* CH2N adsorbed on Al-terminated θ-CuAl2(001): rev-vdW-DF2 q_Bader(ads) -2.07 e, change in work function due to adsorption of one adsorbate per 1.46 nm² 0.06 eV, highest adsorbate normal-mode frequency (harmonic approximation) 2961 1/cm
* SiI3 adsorbed on Si-terminated C49-TiSi2(021) (axes a < c < b): rev-vdW-DF2 (remark: the surface itself rearranges; an adsorbate has partly split; some starts fell apart, so it may be short-lived) q_Bader(ads) -0.61 e, change in work function due to adsorption of one adsorbate per 1.36 nm² 0.06 eV, highest adsorbate normal-mode frequency (harmonic approximation) 281 1/cm
* Si(CH3)(OC(CH3)(CHC(CH3)(O))) adsorbate on the (111) surface of copper: rev-vdW-DF2 q_Bader(ads) 0.06 e, change in work function due to adsorption of one adsorbate per 0.9 nm² -1.11 eV, highest adsorbate normal-mode frequency (harmonic approximation) 3070 1/cm
* AlMe3 adsorbed on bare Si(111), with adatoms and rest atoms (2×2), coverage 0.65 × 10¹⁴ cm⁻², molecular state: r2SCAN+rVV10 (remark: at best metastable, as a reacted form is lower in r2SCAN+rVV10) total Bader charge summed over the adsorbate atoms, net of nuclear charge 0.00 e, adsorption-induced vacuum level shift 0.32 eV
* atomic H adsorbed on a free sheet of graphene, coverage 0.77 per nm²: r2SCAN+rVV10 total Bader charge summed over the adsorbate atoms, net of nuclear charge 0.04 e, work function shift upon adsorption -0.18 eV, absolute value of the Hirshfeld magnetic moment on the adsorbate 0.05 μB
* AlH(CH3)2Cl on the Al/Ir-terminated (110) surface of IrAl: rev-vdW-DF2 (remark: a bond is so stretched that an adsorbate may be little more than its pieces) q_Bader(ads) 0.15 e, change in work function due to adsorption of one adsorbate per 1.02 nm² -0.21 eV, highest adsorbate normal-mode frequency (harmonic approximation) 3012 1/cm
* Al(OEt)3 adsorbed on α-cristobalite SiO2(101) with 4.9 single silanols per nm², coverage 0.61 × 10¹⁴ cm⁻², molecular state: r2SCAN+rVV10 total Bader charge summed over the adsorbate atoms, net of nuclear charge 0.10 e, adsorption-induced vacuum level shift -0.18 eV
* O adatom on Mo(110) precovered with 10.7 O atoms per nm², simulation cell of 1.12 nm² in the surface plane: rev-vdW-DF2 (remark: the layer has a lower arrangement that the search missed) q_Bader(ads) -1.01 e, adsorbate-induced work function change 0.29 eV, highest adsorbate normal-mode frequency (harmonic approximation) 557 1/cm
* adsorbed H2Se on the hydroxylated (-111) surface of monoclinic HfO2, with 2.3 terminal and 2.3 bridging OH groups per nm², coverage 0.76 × 10¹⁴ cm⁻², molecular state: r2SCAN+rVV10 (remark: at best metastable, as a reacted form is lower in r2SCAN+rVV10) total Bader charge summed over the adsorbate atoms, net of nuclear charge 0.07 e, adsorption-induced vacuum level shift -0.19 eV
* trimethyl(pyrrolidino)silane adsorbed on Si0.5Ge0.5(100)-(2×1), with one H on each dimer atom, coverage 0.82 × 10¹⁴ cm⁻², molecular state: r2SCAN+rVV10 (remark: one random arrangement of the alloy) total Bader charge summed over the adsorbate atoms, net of nuclear charge 0.01 e, adsorption-induced vacuum level shift -0.28 eV
* AlH(CH3)2F surface species on an Al3Ti(110) slab with aluminum termination: rev-vdW-DF2 q_Bader(ads) -0.94 e, change in work function due to adsorption of one adsorbate per 1.4 nm² 0.12 eV, highest adsorbate normal-mode frequency (harmonic approximation) 3002 1/cm
* CO2 adsorbed on clean cubic TaN(100) (distorted), coverage 0.65 × 10¹⁴ cm⁻², molecular state: r2SCAN+rVV10 (remark: the thin slab distorts; the surface is metastable, as it has a lower form; a bond of the surface opens) total Bader charge summed over the adsorbate atoms, net of nuclear charge -1.02 e, work function shift upon adsorption 0.59 eV